compound; symmetry; functional; result
Sc3Au4; I4/mmm; r2SCAN; "electrons per atom (filled shells, Sc 3d) 1.9; band centre from the Fermi level (filled shells, Sc 3d) -2.08 eV; electrons per atom (filled shells, Au 5d) 9.6; band centre from the Fermi level (filled shells, Au 5d) -4.92 eV"
V6RuSi; Pm-3; r2SCAN; "electrons per atom (filled shells, V 3d) 4.0; band centre from the Fermi level (filled shells, V 3d) -1.81 eV; electrons per atom (filled shells, Ru 4d) 7.3; band centre from the Fermi level (filled shells, Ru 4d) -3.20 eV; electrons per atom (filled shells, Si 3p) 3.1; band centre from the Fermi level (filled shells, Si 3p) -3.92 eV"